First-principles data

[rMS-RPBEl] SrCaIrGaO₆ (Cm, #8), +2% uniaxial strain along [001]: computed band gap = 0.00 eV
[GAM] Ta₅Mn₄Ni (P4/mmm, #123), +2% biaxial strain in the (001) plane: computed band gap = 0.00 eV
[HSE] GeSe₂ (germanium diselenide) (P4₁2₁2, #92): computed band gap = 2.05 eV [expt.: GeSe2 (amorphous): optical gap 2.24 eV (298 K, approximate)]
[r²SCAN] WHf2SSe5 (Cm): computed band gap = 0.00 eV